compound	space group	system	method	remark	result
4H-SiC	P63mc	defect pair of Al on the Si site and Sc on the Si site, in its lowest form at each charge	r²SCAN	the pair may not be bound; not checked against measurements	relaxation volume of the defect with charge -2, electron chemical potential at the VBM 13.7 Å³; relaxation volume in charge state -2 with the Fermi level at the conduction band minimum 13.0 Å³; formation energy shift per percent of tensile biaxial (001) strain, q = -2, at EF = EV -345 meV/%; strain derivative of the defect formation energy for uniaxial stress along [100] (tensile strain positive), charge state -2, EF at the VBM, minimum over defect orientations -139 meV/%; upper limit over orientations of the formation energy vs. tensile strain slope, uniaxial stress along [100], charge -2, Fermi energy at the valence band edge -137 meV/%
monoclinic HfO2	P21/c	defect pair of Ba on the Hf site and Nb on the Hf site, in its lowest form at each charge	r²SCAN	not checked against measurements	relaxation volume of the defect with charge -2, electron chemical potential at the VBM 18.3 Å³; relaxation volume in charge state -2 with the Fermi level at the conduction band minimum 16.5 Å³
bixbyite Y2O3	-	defect pair of F on the O site and Si on the Y site, in its lowest form at each charge	r²SCAN	not checked against measurements	relaxation volume of the defect with charge +2, electron chemical potential at the VBM -11.4 Å³; relaxation volume in charge state +2 with the Fermi level at the conduction band minimum -2.7 Å³; min. slope of formation energy vs. (001) biaxial tensile strain across orientational variants of the defect, q = +2, EF = VBM 76 meV/%; max. slope of formation energy vs. (001) biaxial tensile strain across orientational variants of the defect, q = +2, EF = VBM 121 meV/%; strain derivative of the defect formation energy for uniaxial stress along [110] (tensile strain positive), charge state +2, EF at the VBM, minimum over defect orientations 16 meV/%; upper limit over orientations of the formation energy vs. tensile strain slope, uniaxial stress along [110], charge +2, Fermi energy at the valence band edge 65 meV/%
zinc-blende GaAs	-	defect pair of antisite Ga on the As sublattice and O on the As site, in its lowest form at each charge	HSE	-	V_rel (q = 0) -8.9 Å³; minimum dE_f/dε over defect orientations for biaxial tensile strain in the (001) plane, charge state 0 24 meV/%; maximum dE_f/dε over defect orientations for biaxial tensile strain in the (001) plane, charge state 0 63 meV/%; dE_f/dε for uniaxial stress ∥ [110] (ε > 0 in tension, q = 0, min. over orientations) -37 meV/%; rate of change of the formation energy with uniaxial-stress tensile strain along [110], q = 0, highest value over orientations 87 meV/%
c-BAs	-	defect pair of antisite As on the B sublattice and Si on the B site, in its lowest form at each charge	HSE	not checked against measurements	relaxation volume of the defect with charge -1, electron chemical potential at the VBM 30.1 Å³; relaxation volume in charge state -1 with the Fermi level at the conduction band minimum 31.2 Å³; min. slope of formation energy vs. (001) biaxial tensile strain across orientational variants of the defect, q = -1, EF = VBM -452 meV/%; max. slope of formation energy vs. (001) biaxial tensile strain across orientational variants of the defect, q = -1, EF = VBM -346 meV/%; strain derivative of the defect formation energy for uniaxial stress along [110] (tensile strain positive), charge state -1, EF at the VBM, minimum over defect orientations -223 meV/%; upper limit over orientations of the formation energy vs. tensile strain slope, uniaxial stress along [110], charge -1, Fermi energy at the valence band edge -159 meV/%
α-Al2O3	R-3c	Sc on Al's site, in its lowest form at each charge	HSEsol	not checked against measurements	V_rel (q = 0) 7.5 Å³; strain derivative of the formation energy in charge state 0 under tensile biaxial strain in the (001) plane -219 meV/%; strain derivative of the defect formation energy under uniaxial tension along [100], charge state 0 -77 meV/%
wurtzite GaN	P63mc	defect pair of Li on the Ga site and Mg on the Ga site, in its lowest form at each charge	HSE	the pair may not be bound; not checked against measurements	relaxation volume of the defect with charge -3, electron chemical potential at the VBM 5.9 Å³; relaxation volume in charge state -3 with the Fermi level at the conduction band minimum -12.4 Å³; formation energy shift per percent of tensile biaxial (001) strain, q = -3, at EF = EV -78 meV/%; strain derivative of the defect formation energy for uniaxial stress along [100] (tensile strain positive), charge state -3, EF at the VBM, minimum over defect orientations -28 meV/%; upper limit over orientations of the formation energy vs. tensile strain slope, uniaxial stress along [100], charge -3, Fermi energy at the valence band edge -24 meV/%
bixbyite In2O3	Ia-3	Ga on In's site next to a vacancy of O, in its lowest form at each charge	DD-r2SCAN	not checked against measurements	relaxation volume of the defect with charge +2, electron chemical potential at the VBM -4.9 Å³; relaxation volume in charge state +2 with the Fermi level at the conduction band minimum 6.4 Å³; min. slope of formation energy vs. (001) biaxial tensile strain across orientational variants of the defect, q = +2, EF = VBM 53 meV/%; max. slope of formation energy vs. (001) biaxial tensile strain across orientational variants of the defect, q = +2, EF = VBM 59 meV/%; strain derivative of the defect formation energy for uniaxial stress along [110] (tensile strain positive), charge state +2, EF at the VBM, minimum over defect orientations -6 meV/%; upper limit over orientations of the formation energy vs. tensile strain slope, uniaxial stress along [110], charge +2, Fermi energy at the valence band edge 47 meV/%
wurtzite ZnO	-	defect pair of In on the Zn site and a vacancy on the Zn sublattice, in its lowest form at each charge	DD-r2SCAN	not checked against measurements	relaxation volume of the defect with charge +1, electron chemical potential at the VBM 10.3 Å³; relaxation volume in charge state +1 with the Fermi level at the conduction band minimum 12.7 Å³; formation energy shift per percent of tensile biaxial (001) strain, q = +1, at EF = EV -182 meV/%; strain derivative of the defect formation energy for uniaxial stress along [100] (tensile strain positive), charge state +1, EF at the VBM, minimum over defect orientations -51 meV/%; upper limit over orientations of the formation energy vs. tensile strain slope, uniaxial stress along [100], charge +1, Fermi energy at the valence band edge -49 meV/%
AlTi2N	P63/mmc	F(i) migration, at the highest saddle for diffusion in three dimensions, F next to 1 Al and 3 Ti, host N displaced off the lattice sites	r²SCAN	rough, from a coarse k-mesh	V_rel 13.9 Å³
monoclinic ZrO2	P21/c	defect pair of Mg on the Zr site and Ta on the Zr site, in its lowest form at each charge	HSE	not checked against measurements	relaxation volume of the defect with charge -2, electron chemical potential at the VBM -2.1 Å³; relaxation volume in charge state -2 with the Fermi level at the conduction band minimum -0.9 Å³
MgO	Fm-3m	defect pair of N on the O site and a vacancy on the O sublattice, in the lowest form on its migration path	HSE	a rival form or path lies close; not checked against measurements	relaxation volume of the defect with charge -1, electron chemical potential at the VBM 7.0 Å³; relaxation volume in charge state -1 with the Fermi level at the conduction band minimum -3.3 Å³
α-quartz SiO2	P3221	defect pair of C on the O site and a Cu interstitial, in its lowest form at each charge	HSEsol	not checked against measurements	V_rel (q = 0) 26.8 Å³
Ti2AlC	P63/mmc	Ar migration by the interstitial mechanism, on the way Ar takes a site of Al and pushes that atom out, at the highest saddle for diffusion within the (001) plane, Ar next to 2 Ti and 3 Al, host Al displaced off the lattice sites	r²SCAN	rough, from a coarse k-mesh	V_rel 16.0 Å³
diamond-cubic Ge	Fd-3m	Re on Ge's site, in its lowest form at each charge	DD-r2SCAN	-	V_rel (q = 0) 0.5 Å³; minimum dE_f/dε over defect orientations for biaxial tensile strain in the (001) plane, charge state 0 -9 meV/%; maximum dE_f/dε over defect orientations for biaxial tensile strain in the (001) plane, charge state 0 8 meV/%; dE_f/dε for uniaxial stress ∥ [110] (ε > 0 in tension, q = 0, min. over orientations) -4 meV/%; rate of change of the formation energy with uniaxial-stress tensile strain along [110], q = 0, highest value over orientations 4 meV/%
zinc-blende InP	-	defect pair of Cd on the In site and a H interstitial, in its lowest form at each charge	r²SCAN	-	V_rel (q = 0) 10.8 Å³; strain derivative of the formation energy in charge state 0 under tensile biaxial strain in the (001) plane -42 meV/%; dE_f/dε for uniaxial stress ∥ [110] (ε > 0 in tension, q = 0, min. over orientations) -24 meV/%; rate of change of the formation energy with uniaxial-stress tensile strain along [110], q = 0, highest value over orientations -17 meV/%
zinc-blende ZnS	F-43m	defect pair of Na on the Zn site and Na on the Zn site, in its lowest form at each charge	DD-r2SCAN	not checked against measurements	V_rel (q = 0) 21.3 Å³; minimum dE_f/dε over defect orientations for biaxial tensile strain in the (001) plane, charge state 0 -132 meV/%; maximum dE_f/dε over defect orientations for biaxial tensile strain in the (001) plane, charge state 0 8 meV/%; dE_f/dε for uniaxial stress ∥ [110] (ε > 0 in tension, q = 0, min. over orientations) -75 meV/%; rate of change of the formation energy with uniaxial-stress tensile strain along [110], q = 0, highest value over orientations 54 meV/%
rutile SnO2	-	Co on the Sn site, in its lowest form at each charge	r²SCAN	not checked against measurements	relaxation volume of the defect with charge -1, electron chemical potential at the VBM -3.6 Å³; relaxation volume in charge state -1 with the Fermi level at the conduction band minimum -12.2 Å³
ZrSiO4	I41/amd	N on O's site next to Y on Zr's site, in its lowest form at each charge	HSE	not checked against measurements	V_rel (q = 0) 11.1 Å³
wurtzite AlN	-	defect pair of C on the N site and Ga on the Al site, in its lowest form at each charge	r²SCAN	not checked against measurements	relaxation volume of the defect with charge -1, electron chemical potential at the VBM 6.1 Å³; relaxation volume in charge state -1 with the Fermi level at the conduction band minimum -0.6 Å³; formation energy shift per percent of tensile biaxial (001) strain, q = -1, at EF = EV -227 meV/%; formation energy strain slope, uniaxial tension ∥ [100], q = -1, EF − E_VBM = 0 -81 meV/%
monoclinic Ga2O3	-	Cd on the Ga site, in its lowest form at each charge	r²SCAN	not checked against measurements	relaxation volume of the defect with charge -1, electron chemical potential at the VBM 11.6 Å³; relaxation volume in charge state -1 with the Fermi level at the conduction band minimum 4.4 Å³; formation energy shift per percent of tensile biaxial (001) strain, q = -1, at EF = EV -206 meV/%; formation energy strain slope, uniaxial tension ∥ [100], q = -1, EF − E_VBM = 0 -44 meV/%
zinc-blende GaP	F-43m	defect pair of Cd on the Ga site and Mg on the Ga site, in its lowest form at each charge	r²SCAN	not checked against measurements	V_rel (q = 0) 16.0 Å³; minimum dE_f/dε over defect orientations for biaxial tensile strain in the (001) plane, charge state 0 -132 meV/%; maximum dE_f/dε over defect orientations for biaxial tensile strain in the (001) plane, charge state 0 -38 meV/%; dE_f/dε for uniaxial stress ∥ [110] (ε > 0 in tension, q = 0, min. over orientations) -94 meV/%; rate of change of the formation energy with uniaxial-stress tensile strain along [110], q = 0, highest value over orientations 57 meV/%
rock-salt TiC	Fm-3m	Mg on Ti's site	r²SCAN	not checked against measurements	V_rel 2.7 Å³; formation energy sensitivity to equibiaxial tensile strain in the (001) plane, ∂E_form/∂ε -66 meV/%; strain derivative of the defect formation energy under uniaxial tension along [100] -26 meV/%
cubic Sc2O3	Ia-3	defect pair of Zr on the Sc site and a H interstitial, in its lowest form at each charge	r²SCAN	the pair may not be bound; not checked against measurements	relaxation volume of the defect with charge -2, electron chemical potential at the VBM 10.1 Å³; relaxation volume in charge state -2 with the Fermi level at the conduction band minimum 7.5 Å³; min. slope of formation energy vs. (001) biaxial tensile strain across orientational variants of the defect, q = -2, EF = VBM -132 meV/%; max. slope of formation energy vs. (001) biaxial tensile strain across orientational variants of the defect, q = -2, EF = VBM -123 meV/%; strain derivative of the defect formation energy for uniaxial stress along [110] (tensile strain positive), charge state -2, EF at the VBM, minimum over defect orientations -69 meV/%; upper limit over orientations of the formation energy vs. tensile strain slope, uniaxial stress along [110], charge -2, Fermi energy at the valence band edge -24 meV/%
sphalerite-type CdTe	-	cadmium divacancy, in its lowest form at each charge	DD-r2SCAN	not checked against measurements	relaxation volume of the defect with charge -2, electron chemical potential at the VBM -37.3 Å³; relaxation volume in charge state -2 with the Fermi level at the conduction band minimum -64.2 Å³; min. slope of formation energy vs. (001) biaxial tensile strain across orientational variants of the defect, q = -2, EF = VBM 39 meV/%; max. slope of formation energy vs. (001) biaxial tensile strain across orientational variants of the defect, q = -2, EF = VBM 115 meV/%; strain derivative of the defect formation energy for uniaxial stress along [110] (tensile strain positive), charge state -2, EF at the VBM, minimum over defect orientations 17 meV/%; upper limit over orientations of the formation energy vs. tensile strain slope, uniaxial stress along [110], charge -2, Fermi energy at the valence band edge 80 meV/%
YAl2	Fd-3m	defect pair of a N interstitial and a vacancy on the Y sublattice	r²SCAN	-	ΔV_rel, 192-site supercell 3.8 Å³; nearest defect atom–Al distance 1.88 Å; separation between the N defect and the vacancy center 1.93 Å; Bader charge of the N defect atom -2.19 e
C	Fd-3m	defect pair of a substitutional As impurity and a C interstitial, in its lowest form at each charge	r²SCAN	the spin is unsure	relaxation volume of the defect with charge +1, electron chemical potential at the VBM 21.6 Å³; relaxation volume in charge state +1 with the Fermi level at the conduction band minimum 22.4 Å³; min. slope of formation energy vs. (001) biaxial tensile strain across orientational variants of the defect, q = +1, EF = VBM -1275 meV/%; max. slope of formation energy vs. (001) biaxial tensile strain across orientational variants of the defect, q = +1, EF = VBM -709 meV/%; strain derivative of the defect formation energy for uniaxial stress along [110] (tensile strain positive), charge state +1, EF at the VBM, minimum over defect orientations -675 meV/%; upper limit over orientations of the formation energy vs. tensile strain slope, uniaxial stress along [110], charge +1, Fermi energy at the valence band edge -325 meV/%
hafnon (HfSiO4)	-	defect pair of La on the Hf site and antisite Si on the Hf sublattice, in its lowest form at each charge	r²SCAN	the pair may not be bound; not checked against measurements	relaxation volume of the defect with charge -3, electron chemical potential at the VBM 29.4 Å³; relaxation volume in charge state -3 with the Fermi level at the conduction band minimum 17.5 Å³; formation energy shift per percent of tensile biaxial (001) strain, q = -3, at EF = EV -557 meV/%; strain derivative of the defect formation energy for uniaxial stress along [100] (tensile strain positive), charge state -3, EF at the VBM, minimum over defect orientations -267 meV/%; upper limit over orientations of the formation energy vs. tensile strain slope, uniaxial stress along [100], charge -3, Fermi energy at the valence band edge -261 meV/%
HfZrO4	Pc	C on O's site next to Y on Zr's site, an ordered alloy, in its lowest form at each charge	HSE	not checked against measurements	relaxation volume of the defect with charge +2, electron chemical potential at the VBM 12.7 Å³; relaxation volume in charge state +2 with the Fermi level at the conduction band minimum 16.2 Å³
α-quartz GeO2	P3121	defect pair of Al on the Ge site and P on the Ge site, in its lowest form at each charge	HSE	not checked against measurements	relaxation volume of the defect with charge +1, electron chemical potential at the VBM -7.7 Å³; relaxation volume in charge state +1 with the Fermi level at the conduction band minimum 1.3 Å³
Ni	Fm-3m	one sulfur atom captured by a single vacancy, ferromagnetic, S next to 12 Ni	RPBE	rough, from a coarse k-mesh	V_rel 1.7 Å³
Ta2C	P-3m1	interstitial F, most stable site, F next to 4 Ta	r²SCAN	rough, from a coarse k-mesh	V_rel 8.3 Å³